[r²SCAN on HSE06 geometries] wurtzite AlN (P63mc), vacancy of N next to interstitial H, charge -1, spin 1/2, about C1 symmetry, nucleus: Al with 4 N at 1.87 to 1.89 Å, 3.08 Å from the atom with the most spin: quadrupole coupling eQVzz/h of ²⁷Al = 0.90 MHz, net spin on the atom (in its Voronoi cell) = 0.010 electrons
[r²SCAN on HSE06 geometries] theta-aluminum oxide, vacancy on the Al sublattice, charge -2, spin 1/2, on the Al site with 4 O at a mean 1.77 Å, about Cs symmetry, nucleus: Al with 4 O at 1.75 to 1.77 Å, 4.31 Å from the atom with the most spin, mean of 2 alike (remark: the sign means little, as η is near 1): quadrupole coupling eQVzz/h of ²⁷Al = 5.29 MHz
[HSE06] ordered Hf0.5Zr0.5O2 (Pc), Al dopant on a Zr site, polar orthorhombic phase, Hf and Zr in alternate (001) planes, charge +1, spin 1, about C1 symmetry, nucleus: Al with 6 O at 1.90 to 2.03 Å, part of the defect, 1.95 Å from the atom with the most spin (remark: a lower, rearranged state exists): quadrupole coupling eQVzz/h of ²⁷Al = 6.31 MHz, field-gradient asymmetry η = 0.50, net spin on the atom (in its Voronoi cell) = -0.015 electrons, net s spin on the atom (in its PAW sphere) = -0.005 electrons, net p spin on the atom (in its PAW sphere) = -0.007 electrons, net d spin on the atom (in its PAW sphere) = -0.003 electrons